The (100) surface of K<sub>2</sub>MgCl<sub>4</sub> in I4/mmm (9.8 Å film) was studied in DFT-PBEsol, where its electron affinity equals 1.76 eV. Within PBE0@PBE, the (11-20) surface of alpha-GeTe in R3m (6.2 Å film) is found to have an electron affinity of 3.92 eV. Measurements on GeTe (R3m) find an electron affinity of 4.2 eV (2e+20 carriers per cm³, from Al-Al2O3-GeTe junction, tunnelling). A two-dimensional (2D) nanosheet of Ga<sub>4</sub>TeS<sub>3</sub> was studied in DFT-r2SCAN (remark: doubtful), where its electron affinity equals 3.96 eV. The (0001) surface of beta-silicon nitride in P6<sub>3</sub>/m (4.4 Å film) was studied in HSE06@PBE, where its electron affinity equals 4.15 eV. Measurements on Si3N4 (amorphous) find an electron affinity of 2 eV. Within DFT-PBE, the (010) surface of SnGeN2 in Ima2 (11.7 Å film) is found to have an electron affinity of 3.84 eV. The (010) surface of niobium(V) oxide in Pmmn (6.4 Å film) was studied in DFT-PBE, where its electron affinity equals 3.90 eV. As measured, Nb2O5 (phase not stated) has an electron affinity of 4.25 eV (from conduction band minimum versus vacuum). Within DFT-PBEsol, the (10-10) surface of cinnabar-type mercuric selenide in P3<sub>1</sub>21 (13.5 Å film) is found to have an electron affinity of 4.75 eV. Within DFT-PBE, a neutral missing tellurium atom (6-fold site) in a sheet of bismuth(III) telluride (35-atom cell) is found to have an electron affinity of 4.20 eV.